Q: What does r2SCAN+U give for SrCo2GeO6 (I4mm)?
A: The largest site-resolved magnetic moment is 2.74 μ_B, the magnetization is 0.00 T and the ferromagnetic stabilization energy relative to the lowest competing magnetic order is -173 meV per magnetic atom.

Q: What does r2SCAN+rVV10 give for HfTiSe₃ (P2₁/m)?
A: The largest site-resolved magnetic moment is 1.03 μ_B, the magnetization is 0.00 T, the spin polarization ratio at the Fermi energy (absolute value) is 0.00 % and the ferromagnetic stabilization energy relative to the lowest competing magnetic order is -28.7 meV per magnetic atom.

Q: What does r²SCAN give for Sr3Y2Si3 (Pc) (remark: the magnetic order is undecided)?
A: The largest site-resolved magnetic moment is 0.18 μ_B, the magnetization is 0.02 T, the spin polarization ratio at the Fermi energy (absolute value) is 28 % and the ferromagnetic stabilization energy relative to the lowest competing magnetic order is 0.0 meV per magnetic atom.

Q: What does r2SCAN+rVV10 give for CoIr₂S₅ (I-4) (remark: the magnetic order is undecided)?
A: The largest site-resolved magnetic moment is 2.06 μ_B, the magnetization is 0.10 T, the spin polarization ratio at the Fermi energy (absolute value) is 53 % and the ferromagnetic stabilization energy relative to the lowest competing magnetic order is -2 meV per magnetic atom.

Task: estimate the r2SCAN+U+rVV10 result for CoWO₃(SeO₄) (Pmn2₁).
Answer: largest site-resolved magnetic moment 2.59 μ_B, magnetization 0.00 T and ferromagnetic stabilization energy relative to the lowest competing magnetic order -8 meV per magnetic atom

Q: What does r2SCAN+U give for Cu5FeRh6O13 (P3m1) (remark: the magnetic order is undecided)?
A: The largest site-resolved magnetic moment is 3.63 μ_B and the magnetization is 0.00 T.

Q: What does r2SCAN+U+rVV10 give for CuMnVO₄ (Pnma)?
A: The largest site-resolved magnetic moment is 4.09 μ_B, the magnetization is 0.00 T and the ferromagnetic stabilization energy relative to the lowest competing magnetic order is -32 meV per magnetic atom.

Q: What does r²SCAN give for Rb₂Ti₂C₉S₄ (P-3m1) (remark: the magnetic order is undecided)?
A: The largest site-resolved magnetic moment is 0.63 μ_B, the magnetization is 0.06 T, the spin polarization ratio at the Fermi energy (absolute value) is 74 % and the ferromagnetic stabilization energy relative to the lowest competing magnetic order is 0.0 meV per magnetic atom.

Task: estimate the r2SCAN+U result for CaNiScO₄ (Pc) (remark: the magnetic order is undecided).
Answer: largest site-resolved magnetic moment 1.67 μ_B, magnetization 0.00 T and ferromagnetic stabilization energy relative to the lowest competing magnetic order 0.0 meV per magnetic atom

Task: estimate the r²SCAN result for ScCrSi (P4/nmm).
Answer: largest site-resolved magnetic moment 2.97 μ_B, magnetization 0.00 T, spin polarization ratio at the Fermi energy (absolute value) 0.00 % and ferromagnetic stabilization energy relative to the lowest competing magnetic order -434 meV per magnetic atom

Task: estimate the r²SCAN result for CaFeN₂ (I-42d).
Answer: largest site-resolved magnetic moment 2.41 μ_B, magnetization 0.00 T and ferromagnetic stabilization energy relative to the lowest competing magnetic order -397 meV per magnetic atom

Task: estimate the r2SCAN+U result for CuMg₃O₄ (Cmmm).
Answer: largest site-resolved magnetic moment 0.71 μ_B, magnetization 0.00 T and ferromagnetic stabilization energy relative to the lowest competing magnetic order -2 meV per magnetic atom